Mn3FeGe3 [C2/m] / r2SCAN / V/N: 15 Å3/atom
tetragonal Na$_4$Li$_2$Co$_2$O$_5$ [P4$_2$/mnm] / r2SCAN+U / V/N: 13 Å3/atom